Computed values

splitting of chemisorbed MoOBr4 into adsorbed MoBr4 and an oxygen adatom on Si-terminated Mo5Si3(110) / rev-vdW-DF2 (remark: the barrier may be far too high, as the path may not begin at the reactant's lowest pose) / Mo-O bond length in the transition state (breaking bond) 2.91 Å / ν_imag of the transition state (magnitude, slab frozen) 86 1/cm / net Bader charge of the adsorbate at the transition state -2.32 e / ZPE difference between transition state and initial state -0.02 eV
MoO2Cl2* dissociation to MoOCl2* + O* on B/Mo(321) with 16.2 B atoms/nm², 1.11 nm² of surface per periodic cell / rev-vdW-DF2 (remark: the search may have missed a lower arrangement of the layer) / Mo-O bond length in the transition state (breaking bond) 2.49 Å / ν_imag of the transition state (magnitude, slab frozen) 183 1/cm / net Bader charge of the adsorbate at the transition state -1.86 e / ZPE difference between transition state and initial state -0.04 eV